CSe₂ (Pbcn)
functional: rVV10
heat of formation: 0.67 eV atom⁻¹

Re₃Ir (Pm3̄m), (001) biaxial strain, ε = +1%
functional: DFT (PBEsol)
near-Fermi-level density of states (DOS, window half-width ≈ 0.2 eV): 0.754 states/eV per atom
average vF: 5.423 10⁵ m/s
strain energy: 5.189 meV per atom
mean biaxial stress (tension positive): 5.699 GPa